Compound; System; Functional; Remark; d(C–H) of the reacting pair at the TS [Å]; d(C–Ru) of the reacting pair at the TS [Å]; d(H–Ru) of the reacting pair at the TS [Å]
clean Ru(0001) surface; "reaction Hf(NMe2)4 → C8H23HfN4* + H* (by C-H scission; Hf(NMe2)4 = tetrakis(dimethylamido)hafnium) at a full inhibitor layer of pentanenitrile (bound by BuCN → C5H8N* + ½ H2; 2.5 per nm²), less one molecule per cell,, cell footprint 1.57 nm²"; r2SCAN+rVV10; an unconfirmed saddle; 1.51; 2.23; 1.70